DFT results

## La5PdSe4 (I4/mmm)
r2SCAN+rVV10 results
bulk modulus K: 73 GPa

## monoclinic LiCu6Zn3 (P21/m, No. 11)
r2SCAN results
bulk modulus K: 118 GPa

## V6CoIr (Pm-3)
r2SCAN results
bulk modulus K: 233 GPa

## orthorhombic silver bismuth disulfide (AgBiS2) (Pnma, No. 62)
r2SCAN+rVV10 results
bulk modulus K: 44 GPa

## monoclinic WIn31Sn16S16 (P2, No. 3)
r2SCAN+rVV10 results
bulk modulus K: 43 GPa

## tetragonal ordered MgSe0.5S0.5 (P-4m2, No. 115)
r2SCAN+rVV10 results
bulk modulus K: 56 GPa

## HfZr2N3 (Immm)
r2SCAN results
bulk modulus K: 269 GPa

## iridarsenite (iridium diarsenide) (P21/c, No. 14)
r2SCAN+rVV10 results
bulk modulus K: 173 GPa